Computed values

Hf(NH$_3$)I$_2$(a) → Hf(NH$_3$)I(a) + I(a) on HfN(100)-Hf/N | harmonic transition-state theory on RPBE//rev-vdW-DF2 | log10 of the forward rate coefficient in s⁻¹ at 200 °C 9.2 | log10 of the forward rate coefficient in s⁻¹ at 300 °C 9.9 | log10 of the forward rate coefficient in s⁻¹ at 400 °C 10.4
conversion of adsorbed C$_2$H$_2$ and adsorbed oxygen into adsorbed CHC and adsorbed OH on Rh(100) | harmonic transition-state theory on optB88-vdW//rev-vdW-DF2 (remark: the same calculation in rev-vdW-DF2 missed its lab check on barriers) | log10 of the forward rate constant in s⁻¹ at 200 °C, per site at unit coverages 0.0 | log10 of the forward rate constant in s⁻¹ at 300 °C, per site at unit coverages 2.2 | log10 of the forward rate constant in s⁻¹ at 400 °C, per site at unit coverages 3.8 | log10 of the reverse rate constant in s⁻¹ at 300 °C, per site at unit coverages 3.0
SiCl$_4$* → SiCl$_3$* + Cl* over Si-terminated CoSi$_2$(111) in the presence of 6.3 CH$_2$CHCH$_2$ per nm², A = 1.12 nm² | harmonic transition-state theory on r2SCAN+rVV10//rev-vdW-DF2 (remark: the same calculation in rev-vdW-DF2 missed its lab check on clean surfaces' barriers; the surface itself rearranges; the barrier may be too high, as the path starts above the reactants' lowest state; the layer rearranges into a higher form than its reference, and a lower one may exist; the search may have missed a lower arrangement of the layer; the barrier may be too low, as DFT didn't follow the whole path; may be too fast, as any rise to the separated fragments isn't counted) | log10 of the forward rate coefficient in s⁻¹ at 200 °C -14.9 | log10 of the forward rate coefficient in s⁻¹ at 300 °C -10.0 | log10 of the forward rate coefficient in s⁻¹ at 400 °C -6.6
the reaction CH3N(CH2)CH2* → CH3N(CH)CH2* + H* on Pt(111) | harmonic transition-state theory on r2SCAN+rVV10//rev-vdW-DF2 (remark: the same calculation in rev-vdW-DF2 missed its lab check on barriers) | log10 of the forward rate coefficient in s⁻¹ at 200 °C 6.2 | log10 of the forward rate coefficient in s⁻¹ at 300 °C 7.6 | log10 of the forward rate coefficient in s⁻¹ at 400 °C 8.7 | log10 of the reverse rate constant in s⁻¹ at 300 °C, per site at unit coverages 4.2
elementary step HCOOH* → HCOO* + H* on O-covered Ru(10$\bar{1}$5) with 8.9 preadsorbed O atoms per nm², A = 1.35 nm² | harmonic transition-state theory on optB88-vdW//rev-vdW-DF2 (remark: the same calculation in rev-vdW-DF2 missed its lab check on clean surfaces' barriers; the layer rearranges into a higher form than its reference, and a lower one may exist; the search may have missed a lower arrangement of the layer) | log10 of the forward rate coefficient in s⁻¹ at 200 °C 5.3 | log10 of the forward rate coefficient in s⁻¹ at 300 °C 6.7 | log10 of the forward rate coefficient in s⁻¹ at 400 °C 7.7 | log10 of the reverse rate constant in s⁻¹ at 300 °C, per site at unit coverages 5.2
the reaction H2* → 2 H* on Mo(321) precovered with 2.7 CH2CHCH2 per nm², 1.11 nm² cell | harmonic transition-state theory on r2SCAN+rVV10//rev-vdW-DF2 (remark: the same calculation in rev-vdW-DF2 missed its lab check on clean surfaces' barriers) | log10 of the forward rate coefficient in s⁻¹ at 200 °C 13.0 | log10 of the forward rate coefficient in s⁻¹ at 300 °C 13.1 | log10 of the forward rate coefficient in s⁻¹ at 400 °C 13.0 | log10 of the reverse rate constant in s⁻¹ at 300 °C, per site at unit coverages 1.6 | decadic logarithm of the reactive sticking coefficient at 300 °C in the absence of blocking by the layer -0.1
reaction Ir(MeCp)(chd)* → Ir(cyclo[CH2CHCHCHCHCH])(MeCp)* + H* on Ir(211) precovered with 7.7 O per nm², 1.82 nm² cell, chd: 1,3-cyclohexadiene | harmonic transition-state theory on RPBE//rev-vdW-DF2 (remark: an adsorbate's ring lies on the surface, and has nearly left its metal; an adsorbed state may be short-lived; the barrier may be far too high, as the path may not begin at the reactant's lowest pose; may be too fast, as any rise to the separated fragments isn't counted; the reactant is unbound in this method, so this means little) | log10 of the forward rate coefficient in s⁻¹ at 200 °C -11.9 | log10 of the forward rate coefficient in s⁻¹ at 300 °C -7.8 | log10 of the forward rate coefficient in s⁻¹ at 400 °C -4.9
the reaction Si2H6* + F* → SiH3SiH2* + HF* on Mo/Si-terminated tetragonal MoSi2(110) | harmonic transition-state theory on optB88-vdW//rev-vdW-DF2 (remark: the same calculation in rev-vdW-DF2 missed its lab check on barriers; an adsorbate has partly split) | log10 of the forward rate constant in s⁻¹ at 200 °C, per site at unit coverages 1.8 | log10 of the forward rate constant in s⁻¹ at 300 °C, per site at unit coverages 3.7 | log10 of the forward rate constant in s⁻¹ at 400 °C, per site at unit coverages 5.1 | log10 of the reverse rate constant in s⁻¹ at 300 °C, per site at unit coverages 10.1
the reaction Ni(Me-amd)2* → Ni(CH3NC(CH3)NCH2)(Me-amd)* + H* on Al/Ni-terminated NiAl(110) precovered with 7.3 CH3 per nm², 1.64 nm² cell, Me-amd: N,N'-dimethylacetamidinate | harmonic transition-state theory on RPBE//rev-vdW-DF2 (remark: the surface itself rearranges; a bond is so stretched that an adsorbate may be little more than its pieces; the layer rearranges into a higher form than its reference, and a lower one may exist; the barrier may be far too high, as the path may not begin at the reactant's lowest pose; may be too fast, as any rise to the separated fragments isn't counted; the reactant is unbound in this method, so this means little) | log10 of the forward rate coefficient in s⁻¹ at 200 °C -6.4 | log10 of the forward rate coefficient in s⁻¹ at 300 °C -3.1 | log10 of the forward rate coefficient in s⁻¹ at 400 °C -0.8
reaction SiCH3* + H* → CH4* + Si* on Si/Ti-terminated C54-TiSi2(131) (axes a < b < c) | harmonic transition-state theory on RPBE//rev-vdW-DF2 | log10 of the forward rate constant in s⁻¹ at 200 °C, per site at unit coverages -8.8 | log10 of the forward rate constant in s⁻¹ at 300 °C, per site at unit coverages -4.9 | log10 of the forward rate constant in s⁻¹ at 400 °C, per site at unit coverages -2.1 | log10 of the reverse rate constant in s⁻¹ at 300 °C, per site at unit coverages -7.0
AlH$_2$(CH$_3$)(ads) → AlH(CH$_3$)(ads) + H(ads) on Al-terminated Ni$_2$Al$_3$(10$\bar{1}$1) | harmonic transition-state theory on r2SCAN+rVV10//rev-vdW-DF2 (remark: the same calculation in rev-vdW-DF2 missed its lab check on barriers) | log10 of the forward rate coefficient in s⁻¹ at 200 °C 9.6 | log10 of the forward rate coefficient in s⁻¹ at 300 °C 10.3 | log10 of the forward rate coefficient in s⁻¹ at 400 °C 10.7 | log10 of the reverse rate constant in s⁻¹ at 300 °C, per site at unit coverages 10.2 | log10 of the reactive sticking coefficient at 300 °C 0.0
dissociation of surface-bound AlH(N(CH$_3$)$_2$)2 into surface-bound AlH(N(CH$_3$)$_2$) and N(CH$_3$)$_2$ on Al/Ru-terminated RuAl(110) | harmonic transition-state theory on RPBE//rev-vdW-DF2 | log10 of the forward rate coefficient in s⁻¹ at 200 °C 10.0 | log10 of the forward rate coefficient in s⁻¹ at 300 °C 10.8 | log10 of the forward rate coefficient in s⁻¹ at 400 °C 11.3 | log10 of the reverse rate constant in s⁻¹ at 300 °C, per site at unit coverages 8.9 | log10 of the reactive sticking coefficient at 300 °C 0.0